First-principles data

amorphous In-Ga-Zn oxide (In:Ga:Zn = 10:1:1), O atom (bonded to 3 In and 1 Zn at 2.00 to 2.28 Å), defect-free, quenched sample 7
functional: r²SCAN
remark: such values missed their lab check; a learned potential made the glass
quadrupole coupling C_Q of ¹⁷O: 2.41 MHz
field-gradient asymmetry η: 0.61

cubic AlSb, Mo_{Al} defect, charge state +1, 2 unpaired electrons, free-carrier scattering neglected, defect concentration 1 × 10²⁰ cm⁻³
functional: PBEsol (partly with r²SCAN force constants) + T-matrix and Boltzmann transport
remark: the same calculation in r2SCAN missed its lab check on dopants that give free carriers; the defect's scattering is probably a little low; leaves out scattering by the defect's spin or reorientation
reduction of the lattice thermal conductivity at 300 K: 47 %
added thermal resistivity at 300 K: 22 m K/kW

reaction Ru(PhEt)(chd)(g) + 28 H2O(g) → Ru(s) + 14 CO2(g) + 37 H2(g), PhEt: ethylbenzene, chd: 1,3-cyclohexadiene
functional: RPBE//rev-vdW-DF2
remark: this method missed its lab check, putting depositions too far uphill
electronic reaction energy: 11.40 eV
reaction free energy with each gas at 1 bar (200 °C): -6.45 eV
reaction free energy with each gas at 1 bar (300 °C): -8.80 eV
reaction free energy with each gas at 1 bar (400 °C): -11.26 eV

orthorhombic Pca2₁ ZrO2, (011) thin film, 0% biaxial misfit strain, collective polarization reversal with the roles of the polar and spacer layers interchanged
functional: r²SCAN+rVV10
remark: not checked against measurements
switching barrier: 43.4 meV per formula unit
spontaneous polarization (half the charge switched along c): 53.7 μC/cm²
spontaneous polarization (normal to the film): 37.9 μC/cm²